Computed values

Compound	Symmetry	Case	Theory	Electronic density of states near the Fermi level (within about 0.2 eV) [states/eV per atom]
InAl3N2As2	P3m1	at 20 GPa	rev-vdW-DF2	0.096
Zr6InZn	Pm-3, cubic	-	DFT (r2SCAN)	0.599